orthorhombic hafnium titanium germanide (HfTiGe) (space group No. 69)
functional: r2SCAN meta-GGA
near-Fermi-level density of states (DOS, window half-width ≈ 0.4 eV): 0.840 states/eV per atom

cubic intermetallic NbFe3 (space group No. 221)
functional: OFR2
near-Fermi-level density of states (DOS, window half-width ≈ 0.4 eV): 0.975 states/eV per atom
spin polarisation of the electronic states near the Fermi level: -30.78 %
highest spin moment of any atom: 1.123 μ_B

cubic intermetallic Pd4Al (space group No. 198)
functional: r2SCAN+rVV10
near-Fermi-level density of states (DOS, window half-width ≈ 0.4 eV): 0.610 states/eV per atom

tetragonal intermetallic ScTiNi2 (space group No. 123), Pt_Ni, 6.25% Pt
functional: OFR2
near-Fermi-level density of states (DOS, window half-width ≈ 0.4 eV): 0.896 states/eV per atom

triclinic intermetallic Ca2Ni (space group No. 2)
functional: r2SCAN meta-GGA
near-Fermi-level density of states (DOS, window half-width ≈ 0.4 eV): 0.770 states/eV per atom

monoclinic tantalum tin platinum selenide (TaSnPt2Se8) (space group No. 6)
functional: r2SCAN meta-GGA
near-Fermi-level density of states (DOS, window half-width ≈ 0.4 eV): 0.244 states/eV per atom

trigonal intermetallic NiIn6Bi2 (space group No. 157)
functional: r2SCAN meta-GGA
near-Fermi-level density of states (DOS, window half-width ≈ 0.4 eV): 0.450 states/eV per atom

orthorhombic Ge1 Si4 Sn3 (space group No. 25)
functional: optB88-vdW
near-Fermi-level density of states (DOS, window half-width ≈ 0.4 eV): 0.077 states/eV per atom

orthorhombic indium gallium antimonide (InGaSb2) (space group No. 21), Hg_In, 1 in 8
functional: HSE06 hybrid DFT
near-Fermi-level density of states (DOS, window half-width ≈ 0.4 eV): 0.324 states/eV per atom

tetragonal intermetallic Zr4NiGa (space group No. 97), neutral v_Ni, 24-atom cell
functional: r2SCAN meta-GGA
near-Fermi-level density of states (DOS, window half-width ≈ 0.4 eV): 1.043 states/eV per atom

PdNiGe (space group P4/nmm), Fe substituting for Ni, 12.5% Fe
functional: r2SCAN meta-GGA
near-Fermi-level density of states (DOS, window half-width ≈ 0.4 eV): 0.340 states/eV per atom

Y3InN2 (space group P63/mmc)
functional: DFT-LDA
near-Fermi-level density of states (DOS, window half-width ≈ 0.4 eV): 0.434 states/eV per atom